DFT results

A (10-2) slab of La3CoZn (P21/m) was studied in r²SCAN, where its surface energy equals 0.7 J/m2.
A (20-1) slab of P2H (C2/m) was studied in r²SCAN+rVV10, where its surface energy equals 0.2 J/m2.
A (112) slab of Nb3Si (I-4) was studied in r²SCAN, where its surface energy equals 2.4 J/m2.
Within r²SCAN+rVV10, a (010) slab of monoclinic SrAl2O4 is found to have a surface energy of 1.6 J/m2.